Task: estimate the DFT (PBEsol) result for TiSi3C4 in P3m1.
Answer: elastic constant C13 83.87 GPa, elastic constant C33 450.2 GPa, elastic constant C44 38.33 GPa, Poisson's ratio (Hill average) 0.306, longitudinal speed of sound in a polycrystal 9.767 km/s and transverse speed of sound in a polycrystal 5.165 km/s

Task: estimate the HSE06 hybrid DFT result for GaMo₂Ta in P4/mmm, no. 123.
Answer: elastic constant C13 142.5 GPa, elastic constant C33 442.4 GPa, elastic constant C44 94.34 GPa, Poisson's ratio (Hill average) 0.294, longitudinal speed of sound in a polycrystal 5.606 km/s and transverse speed of sound in a polycrystal 3.027 km/s

Task: estimate the DFT (PBEsol) result for ScAu2Sb in I4/mmm.
Answer: elastic constant C13 99.36 GPa, elastic constant C33 149.1 GPa, elastic constant C44 18.59 GPa, Drude plasma energy (mean over directions) 5.864 eV, Drude plasma energy (in the basal plane) 5.212 eV and Drude plasma energy (along c) 6.987 eV

Q: What does DFT-LDA give for AgLaMgP₂ in P3m1, no. 156?
A: The elastic constant C13 is 53.84 GPa, the elastic constant C33 is 142.5 GPa, the elastic constant C44 is 42.12 GPa, the Poisson's ratio (Hill average) is 0.268, the longitudinal speed of sound in a polycrystal is 5.286 km/s and the transverse speed of sound in a polycrystal is 2.974 km/s.

Q: What does DFT (PBEsol) give for Cd₃S₅SeZn₃ in P3m1, no. 156?
A: The elastic constant C13 is 45.01 GPa, the elastic constant C33 is 119.7 GPa, the elastic constant C44 is 19.61 GPa, the Poisson's ratio (Hill average) is 0.344, the longitudinal speed of sound in a polycrystal is 4.494 km/s and the transverse speed of sound in a polycrystal is 2.193 km/s.

Q: What does rVV10 give for Bi₂Se₆Sr₃ in R3̄m, no. 166?
A: The elastic constant C13 is 28.18 GPa, the elastic constant C33 is 56.19 GPa, the elastic constant C44 is 30.26 GPa and the Poisson's ratio (Hill average) is 0.254.

Task: estimate the DFT (PBEsol) result for ScGaAl2N4 in P-42m.
Answer: elastic constant C13 151.5 GPa, elastic constant C33 243.7 GPa, elastic constant C44 109.5 GPa, Poisson's ratio (Hill average) 0.313, longitudinal speed of sound in a polycrystal 8.393 km/s and transverse speed of sound in a polycrystal 4.377 km/s

Task: estimate the DFT (PBEsol) result for AsRbSr in P4/nmm, no. 129.
Answer: elastic constant C13 14.57 GPa, elastic constant C33 32.60 GPa, elastic constant C44 3.38 GPa, Poisson's ratio (Hill average) 0.325, longitudinal speed of sound in a polycrystal 2.837 km/s and transverse speed of sound in a polycrystal 1.444 km/s

Task: estimate the DFT (PBEsol) result for Ti4CoAg in P4/mmm.
Answer: elastic constant C13 113.0 GPa, elastic constant C33 180.4 GPa, elastic constant C44 81.32 GPa, largest spin moment on one atom 0.475 μB, Poisson's ratio (Hill average) 0.305 and longitudinal speed of sound in a polycrystal 5.863 km/s

Q: What does DFT (PBEsol) give for Co₂MgNNi in P4/mmm, no. 123?
A: The elastic constant C13 is 127.0 GPa, the elastic constant C33 is 328.5 GPa, the elastic constant C44 is 60.34 GPa, the largest spin moment on one atom is 0.513 μB, the Poisson's ratio (Hill average) is 0.310 and the longitudinal speed of sound in a polycrystal is 6.649 km/s.

Q: What does DFT (PBEsol) give for B2NP in P-4m2?
A: The elastic constant C13 is 125.7 GPa, the elastic constant C33 is 477.3 GPa, the elastic constant C44 is 237.3 GPa, the Poisson's ratio (Hill average) is 0.157, the Vickers hardness (empirical estimate) is 31.86 GPa and the longitudinal speed of sound in a polycrystal is 12.64 km/s.

Task: estimate the DFT (PBEsol) result for SSe₂Sr₃ in P3̄m1, no. 164.
Answer: elastic constant C13 32.65 GPa, elastic constant C33 78.39 GPa, elastic constant C44 39.58 GPa, Poisson's ratio (Hill average) 0.235, longitudinal speed of sound in a polycrystal 4.512 km/s and transverse speed of sound in a polycrystal 2.656 km/s

Task: estimate the r2SCAN meta-GGA result for Ta₃W in P4/mmm, no. 123.
Answer: elastic constant C13 181.2 GPa, elastic constant C33 330.0 GPa, elastic constant C44 77.93 GPa, Poisson's ratio (Hill average) 0.350, longitudinal speed of sound in a polycrystal 4.384 km/s and transverse speed of sound in a polycrystal 2.108 km/s

Q: What does DFT (PBEsol) give for K₂SnSrTe₄ in I4̄2m, no. 121?
A: The elastic constant C13 is 10.89 GPa, the elastic constant C33 is 47.07 GPa, the elastic constant C44 is 1.19 GPa and the Poisson's ratio (Hill average) is 0.386.

Q: What does DFT (PBEsol) give for SeTiY in P4/nmm, no. 129?
A: The elastic constant C13 is 40.73 GPa, the elastic constant C33 is 142.6 GPa, the elastic constant C44 is 43.01 GPa, the largest spin moment on one atom is 0.429 μB and the Poisson's ratio (Hill average) is 0.276.

Task: estimate the HISS+SOC result for AgCu2VSe4 in P-42m.
Answer: elastic constant C13 12.61 GPa, elastic constant C33 49.67 GPa, elastic constant C44 9.95 GPa, Poisson's ratio (Hill average) 0.271, longitudinal speed of sound in a polycrystal 3.071 km/s and transverse speed of sound in a polycrystal 1.721 km/s

Task: estimate the DFT (PBEsol) result for AgAuLaLi in R3m, no. 160.
Answer: elastic constant C13 52.61 GPa, elastic constant C33 62.90 GPa, elastic constant C44 18.99 GPa, Drude plasma energy (mean over directions) 2.982 eV, Drude plasma energy (in the basal plane) 3.174 eV and Drude plasma energy (along c) 2.556 eV

Task: estimate the DFT (PBEsol) result for Co3NiCu8 in P-3m1.
Answer: elastic constant C13 105.0 GPa, elastic constant C33 329.2 GPa, elastic constant C44 62.71 GPa, highest zone-centre vibration of the computed cell 283.0 cm⁻¹, largest spin moment on one atom 1.500 μB and energy of mixing from NiCu2 and CoCu2 in the P-3m1 structure 7.910 meV/atom

Q: What does r2SCAN meta-GGA give for Mn₂Pt₃ in I4/mmm, no. 139 (remark: not the ground state)?
A: The elastic constant C13 is 162.8 GPa, the elastic constant C33 is 245.4 GPa, the elastic constant C44 is 95.58 GPa, the largest spin moment on one atom is 4.123 μB, the Poisson's ratio (Hill average) is 0.327 and the longitudinal speed of sound in a polycrystal is 4.354 km/s.

Q: What does DFT (PBEsol) give for BaMg2SbBi in P3m1?
A: The elastic constant C13 is 21.84 GPa, the elastic constant C33 is 63.99 GPa, the elastic constant C44 is 27.34 GPa, the Poisson's ratio (Hill average) is 0.234, the longitudinal speed of sound in a polycrystal is 3.626 km/s and the transverse speed of sound in a polycrystal is 2.137 km/s.

Task: estimate the HSE06+D3(BJ) result for S₃TeVZr in P3m1, no. 156.
Answer: elastic constant C13 12.68 GPa, elastic constant C33 53.37 GPa, elastic constant C44 16.33 GPa, largest spin moment on one atom 1.746 μB and Poisson's ratio (Hill average) 0.247

Q: What does HSE06 hybrid DFT give for LaS₂Y in P4/mmm, no. 123?
A: The elastic constant C13 is 26.83 GPa, the elastic constant C33 is 224.1 GPa, the elastic constant C44 is 24.71 GPa, the Poisson's ratio (Hill average) is 0.291, the longitudinal speed of sound in a polycrystal is 5.393 km/s and the transverse speed of sound in a polycrystal is 2.927 km/s.

Q: What does rVV10 give for Se₃TeVW in P3m1, no. 156?
A: The elastic constant C13 is 12.81 GPa, the elastic constant C33 is 53.24 GPa, the elastic constant C44 is 11.21 GPa, the largest spin moment on one atom is 0.853 μB and the Poisson's ratio (Hill average) is 0.260.

Q: What does DFT-LDA give for ordered Hg₀.₄Zn₀.₆S in R3m, no. 160?
A: The elastic constant C13 is 54.20 GPa, the elastic constant C33 is 142.1 GPa, the elastic constant C44 is 22.58 GPa, the Poisson's ratio (Hill average) is 0.348, the longitudinal speed of sound in a polycrystal is 4.263 km/s and the transverse speed of sound in a polycrystal is 2.058 km/s.

Task: estimate the DFT (PBEsol) result for Mo₂NiW in I4/mmm, no. 139.
Answer: elastic constant C13 260.2 GPa, elastic constant C33 306.2 GPa, elastic constant C44 109.1 GPa, Poisson's ratio (Hill average) 0.400, longitudinal speed of sound in a polycrystal 5.214 km/s and transverse speed of sound in a polycrystal 2.133 km/s

Q: What does HSE06 hybrid DFT give for SrGaTlS4 in P4/nbm?
A: The elastic constant C13 is 13.62 GPa, the elastic constant C33 is 110.2 GPa, the elastic constant C44 is 13.65 GPa, the Poisson's ratio (Hill average) is 0.267, the longitudinal speed of sound in a polycrystal is 3.499 km/s and the transverse speed of sound in a polycrystal is 1.973 km/s.

Task: estimate the N12 result for HfAg2 in P6/mmm.
Answer: elastic constant C13 61.79 GPa, elastic constant C33 224.8 GPa, elastic constant C44 32.81 GPa, Poisson's ratio (Hill average) 0.320, longitudinal speed of sound in a polycrystal 3.912 km/s and transverse speed of sound in a polycrystal 2.013 km/s

Q: What does N12 give for ordered LiBa₀.₅Sr₀.₅P in P3̄m1, no. 164?
A: The elastic constant C13 is 26.92 GPa, the elastic constant C33 is 62.69 GPa, the elastic constant C44 is 36.42 GPa, the Poisson's ratio (Hill average) is 0.195, the longitudinal speed of sound in a polycrystal is 4.927 km/s and the transverse speed of sound in a polycrystal is 3.032 km/s.

Task: estimate the DFT (PBEsol) result for HfVW in P3m1.
Answer: elastic constant C13 142.2 GPa, elastic constant C33 244.7 GPa, elastic constant C44 79.81 GPa, Drude plasma energy (mean over directions) 4.864 eV, Drude plasma energy (in the basal plane) 4.383 eV and Drude plasma energy (along c) 5.706 eV

Q: What does DFT (PBEsol) give for FK₂O₂Ru in P3̄m1, no. 164?
A: The elastic constant C13 is 53.38 GPa, the elastic constant C33 is 148.7 GPa, the elastic constant C44 is 47.96 GPa, the largest spin moment on one atom is 0.400 μB, the Poisson's ratio (Hill average) is 0.291 and the longitudinal speed of sound in a polycrystal is 5.790 km/s.

Task: estimate the DFT (PBEsol) result for F₃Lu₃SSe₂ in R32, no. 155.
Answer: elastic constant C13 46.99 GPa, elastic constant C33 174.1 GPa, elastic constant C44 47.49 GPa, Poisson's ratio (Hill average) 0.303, longitudinal speed of sound in a polycrystal 4.486 km/s and transverse speed of sound in a polycrystal 2.383 km/s

Q: What does DFT (PBEsol) give for Lu2ZnTiO6 in R-3?
A: The elastic constant C13 is 65.93 GPa, the elastic constant C33 is 163.8 GPa, the elastic constant C44 is 52.44 GPa, the Poisson's ratio (Hill average) is 0.307, the longitudinal speed of sound in a polycrystal is 5.115 km/s and the transverse speed of sound in a polycrystal is 2.696 km/s.